Simulation summary

α-cristobalite SiO2(101) with 4.9 single silanols per nm², etch step (*O)3Si(OH) + HF(g) + MeOH(g) → (*O)3SiF + CH3OH(g) + H2O(g) (HF replacing OH, with MeOH as the proton's relay), 1.63 nm² cell by transition-state theory on rev-vdW-DF2//r2SCAN+rVV10 (remark: r2SCAN+rVV10 missed its lab check on barriers; the products lie above the transition state) -> log10 k_ads→TS (s⁻¹) at 25 °C, adsorbed state as reactant -2.9, log10 k_ads→TS (s⁻¹) at 250 °C, adsorbed state as reactant 3.3, log10 k_ads→TS (s⁻¹) at 600 °C, adsorbed state as reactant 6.6
adsorbate-free W(110), C atom (in C5MoO5; bonded to O and Mo, and to 3 W of the surface; C-O 1.31 Å, C-Mo 2.17 Å, C-surface W 2.20 to 2.32 Å) of the adsorbed product of the step Mo(CO)6 → Mo(CO)5* + CO*, coverage 0.88 per nm² by r2SCAN ΔSCF on r2SCAN+rVV10 geometries (remark: its lab check passed, but had no case like this; the product may have lower forms) -> C 1s binding energy (referenced to the Fermi level, calibrated to one measured line) 284.57 eV